PET-OMAD-S (machine-learned potential) gives Hg3MgS2Se2 (space group No. 166) a heat of formation of -0.40 eV per atom.
r2SCAN meta-GGA predicts that Al2GaN2P (space group No. 8) has a lowest optical phonon frequency at Γ (imaginary shown as negative) of 168.2 cm-1.